Calculated properties

the reaction HCN* → CH* + N* on Si-terminated tetragonal MoSi2(112) by r2SCAN+rVV10//rev-vdW-DF2 (remark: not checked against measurements; the surface itself rearranges) -> reaction energy (each species adsorbed separately) -0.95 eV
amorphous In-Zn-O with In:Zn = 1:1, O atom (bonded to 3 In and 1 Zn; 2.79 Å from the defect) at an O vacancy holding one H (charge +1; as H on metal; the missing O was bonded to 1 In and 3 Zn; nearest metals Zn at 1.9 Å, Zn at 2.0 Å, Zn at 2.2 Å, In at 2.4 Å and Zn at 3.0 Å) by r2SCAN (remark: such values missed their lab check; a learned potential made the glass; the sign means little, as η is near 1) -> quadrupole coupling C_Q of ¹⁷O 2.39 MHz, field-gradient asymmetry η 0.98
gas-phase Co(SiH₃)(CO)₃⁺ production via e⁻ + Co(SiH₃)(CO)₄ → Co(SiH₃)(CO)₃⁺ + CO + 2e⁻ by B2GP-PLYP-D3(BJ)//ωB97X-D3(BJ) (remark: not checked against measurements; the double hybrid and the other functionals disagree; spin-contaminated) -> thermochemical threshold energy at 0 K 11.24 eV
2H-tungsten diselenide, Sn_W defect, each chemical potential set to the energy per atom of the pure element by rev-vdW-DF2 with HSE06 band edges (remark: not checked against measurements) -> formation energy with Fermi level in mid gap 3.90 eV, most stable charge with Fermi level in mid gap -1 e
a-In–Ga–Zn–O with cation ratio In:Ga:Zn = 5:1:3, O atom (bonded to 4 Zn at 1.92 to 2.03 Å), quenched, defect-free, sample ID 4 by r2SCAN (remark: such values missed their lab check; a learned potential made the glass) -> quadrupole coupling C_Q of ¹⁷O 1.66 MHz, field-gradient asymmetry η 0.40
S-for-Mo substitution at the CSL interface of tetragonal MoSi₂(110) and TiN(111) (N-terminated), solute in place of Mo, 0.5 Å away from the interface plane, areal density one solute per 0.71 nm², 4:9 cell matching, rotation angle 0.1°, TiN in-plane strains of 0.9% and 0.6% by r2SCAN (remark: not checked against measurements; an idealized interface, with no sites tried inside the TiN; the solute relaxes over 1 Å off that site) -> segregation energy from a substitutional site in bulk MoSi2 (negative if bound) -5.22 eV
amorphous Ta₂O₅ with a surface OH density of 4.7 nm⁻², surface O atom (bonded to 2 Ta, and to Ti of the adsorbate; 1.7 Å below the adsorbate-free surface's top heavy atom) beside the adsorbed product of the step O-H* + Ti(NMe2)4 → O-Ti(NMe2)3* + HNMe2, surface coverage 0.79 nm⁻² by HSE06 ΔSCF on r2SCAN+rVV10 geometries (remark: its lab check passed, but had no case like this; one small patch, and a learned potential made the glass; the surface is metastable, as it has a lower form; the product may have lower forms) -> core-level O 1s binding energy (from the vacuum level of the adsorbate-free surface, calibrated to one measured line) 535.12 eV, core-level O 1s binding-energy shift (relative to the substrate's own line) -0.20 eV
the gas-phase dissociative electron attachment e⁻ + Mo(NtBu)Br → MoBr + NtBu⁻ by PBE0-D3(BJ)//ωB97X-D3(BJ) (remark: not checked against measurements) -> thermochemical threshold energy at 0 K 4.24 eV
Hf₀.₅Zr₀.₅O₂ in the monoclinic P21/c structure, Sc content 6.25% of cation sites, oxygen-vacancy content 1.56% compensating and 1.56% uncompensated, per oxygen site, fully relaxed, single Hf₁₅Zr₁₅Sc₂O₆₂ SQS by HSE06 on r2SCAN+rVV10 geometries (remark: not checked against measurements) -> theoretical band gap (counting any defect levels) 2.26 eV
antipolar orthorhombic (Pbca) HfO2 with Ga on 18.8% of the cation sites and compensating vacancies on 4.69% of the O sites, stress-free, one quasi-random Hf26Ga6O61 cell by LDA (remark: not checked against measurements) -> shortest edge of the pseudocubic cell 4.939 Å, middle edge of the pseudocubic cell 4.982 Å, longest edge of the pseudocubic cell 5.116 Å
wurtzite AlN with La on 33.3% of the cation sites, (0001) film at -2% biaxial strain, one quasi-random Al32La16N48 cell, single domain by LDA (remark: not checked against measurements) -> piezoelectric constant e33 0.96 C/m², piezoelectric constant e31 -0.96 C/m², piezoelectric constant e15 -0.93 C/m², piezoelectric constant e31,f of a clamped film -1.37 C/m²
corundum (aluminum oxide), Nᵢ defect, charge 0, spin 1/2, about C1 symmetry, nucleus: Al with 5 O at 1.80 to 2.00 Å and 1 N at 2.04 Å, 2.04 Å from the atom with the most spin by DD-PBE0 on HSE06 geometries -> quadrupole coupling eQVzz/h of ²⁷Al -3.73 MHz, net spin on the atom (in its Voronoi cell) 0.029 electrons
reaction cyclo[CCCHCHCH]* → CHCHCHCC* on Ni/Si-terminated NiSi(111) precovered with 13.0 Si per nm², simulation cell of 1.16 nm² in the surface plane by RPBE//rev-vdW-DF2 (remark: the surface itself rearranges) -> activation barrier from the adsorbed reactant 2.21 eV, reverse activation barrier from the adsorbed product 1.03 eV, energy of the transition state less that on the clean surface, both relative to the gas 0.18 eV
amorphous InGaZnO4 of low density (5.24 g/cm³), Zn atom (bonded to 4 O; 3.37 Å from the defect) at an O vacancy (charge 0; the missing O was bonded to 1 In, 1 Ga and 1 Zn; nearest metals Ga at 1.5 Å, In at 1.9 Å, Zn at 3.0 Å, Zn at 3.4 Å and Zn at 3.7 Å) by HSE06 on r2SCAN geometries (remark: such values missed their lab check; a learned potential made the glass) -> quadrupole coupling C_Q of ⁶⁷Zn -16.1 MHz
amorphous Si₃N₄ with 4.3×10¹⁴ cm⁻² NH₂ and 4.3×10¹⁴ cm⁻² NH, inhibitor layer of 2,2,6,6-tetramethyl-3,5-heptanedione (enol) (bound by Hthd + NH2* → C11H19O2* + NH3), lateral cell area: 1.16 nm² by optB88-vdW//r2SCAN+rVV10 (remark: r2SCAN+rVV10 missed its lab check on layers' densities and losses; one patch of a glass that a learned potential made; the slab has a lower form; this layer may not form) -> reaction energy per added molecule (from 0 to 0.9 per nm²) -0.69 eV, reaction energy per added molecule (from 0.9 to 1.7 per nm²) -0.84 eV, reaction energy per added molecule (from 1.7 to 2.6 per nm²) 3.36 eV
gaseous tBuCOOH, name: pivalic acid by binary-encounter-Bethe (BEB) theory on Hartree-Fock orbitals with an ωB97M-V threshold (remark: not checked against measurements) -> total electron-impact ionization cross section at 12 eV 0.146 Å², total electron-impact ionization cross section at 15 eV 0.853 Å², total electron-impact ionization cross section at 20 eV 3.62 Å², total electron-impact ionization cross section at 30 eV 8.45 Å², total electron-impact ionization cross section at 50 eV 13.0 Å², total electron-impact ionization cross section at 70 eV 14.4 Å²
HfNBr* on Hf/N-terminated HfN(100) by RPBE//rev-vdW-DF2 (remark: the same calculation in rev-vdW-DF2 missed its lab check) -> formation energy (against Hf(s), HBr(g), NH3(g) and H2(g)) -1.81 eV
gas-phase dissociative electron attachment e⁻ + NbEtCl4 → NbCl4⁻ + C2H5 by ωB97M-V//ωB97X-D3(BJ) (remark: not checked against measurements) -> thermochemical threshold energy at 0 K -1.22 eV
gas-phase reaction WO2F2 → WO2F + F by CCSD(T)//PBE0-D3(BJ) -> reaction enthalpy at 298 K 578.6 kJ/mol
elementary step C₂H₅* + O* → C₂H₄* + OH* on Pt(111) by harmonic transition-state theory on rev-vdW-DF2 (remark: this method missed its lab check on barriers) -> log10 of the forward rate constant in s⁻¹ (200 °C, per site at unit coverages) 0.7, log10 of the forward rate constant in s⁻¹ (300 °C, per site at unit coverages) 2.7, log10 of the forward rate constant in s⁻¹ (400 °C, per site at unit coverages) 4.1, log10 of the backward rate constant in s⁻¹ (300 °C, per site at unit coverages) 1.1
an extra Tl atom in organosilicate glass (SiCOH) with CH2 as a quarter of its bridges, charge 0, mean over cells' lowest sites by r2SCAN (remark: the glass is a bond-switching model) -> Bader charge of Tl 0.14 e, net spin moment 1 μB
isolated system of one neutral lithium atom and one neutral lutetium atom, lowest-lying electronic state obtained by scalar-relativistic r2SCAN -> highest occupied orbital energy (0.125 Å apart) -3.96 eV, highest occupied orbital energy (0.15 Å apart) -4.73 eV, highest occupied orbital energy (0.2 Å apart) -4.29 eV, highest occupied orbital energy (0.25 Å apart) -4.02 eV, highest occupied orbital energy (0.3 Å apart) -3.76 eV, highest occupied orbital energy (0.35 Å apart) -3.45 eV
monoclinic ZrO₂(1̄11), hydroxylated (4.5 bridging OH per nm²), reaction O-H* + Ru(PhEt)(Et-chd) → O-Ru(PhEt)(Et-chd·H)* (Ru(PhEt)(Et-chd) = (1-ethyl-1,4-cyclohexadiene)(ethylbenzene)ruthenium), lateral cell area: 1.33 nm² by optB88-vdW//r2SCAN+rVV10 (remark: r2SCAN+rVV10 missed its lab check on barriers; a lower path may exist) -> activation barrier (from the adsorbed state) 1.20 eV, transition-state energy (relative to the separated reactants) 0.01 eV
gas-phase dissociative ionization e⁻ + GaCl2(OPh) → GaCl2⁺ + OPh + 2 e⁻ by B2GP-PLYP-D3(BJ)//ωB97X-D3(BJ) (remark: not checked against measurements; spin-contaminated) -> thermochemical threshold energy at 0 K 11.28 eV